Calculated properties

At the HSE06 level, a slab cut parallel to the (10-10) plane of La<sub>3</sub>RuIn (slab thickness of about 13 Å, indexed in the ordered cell, La atoms nearest the surface replaced with Y) shows a DOS near E<sub>F</sub> (about ±0.2 eV) of 0.540 states/eV per atom.

At the r2SCAN+rVV10 level, Sn incorporated on the In sublattice (site 1 of 4) in ordered InSe<sub>0.75</sub>S<sub>0.25</sub> (space group R3m, No. 160) (1 of 16 replaced) (remark: doubtful: the moment doesn't fit the electron count, so bands are partly filled on this k-mesh) shows a cell spin magnetic moment of 0.678 μ_B and a max. atomic spin moment m<sub>s</sub> of 0.097 μ_B.

According to r2SCAN, Ge incorporated on the Ga sublattice (site 2 of 3) in ordered Mg<sub>0.5</sub>Zn<sub>1.5</sub>LaGa<sub>2</sub> (space group C222, No. 21) (1 of 12 replaced) has a ΔE<sub>sub</sub> of 0.14 eV.

At the r2SCAN level, ordered Hf<sub>0.25</sub>Ti<sub>0.75</sub>S<sub>2</sub> (space group R-3m, No. 166) shows a D<sub>calc</sub> of 3.902 g/cm3, an avg. NN distance r<sub>NN</sub> of 2.443 Å, a cell length a of 6.964 Å, a unit cell dimension c of 17.59 Å, an average bond length from Ti to its 6 closest atoms of 2.437 Å and an average bond length from Hf to its 6 closest atoms of 2.521 Å.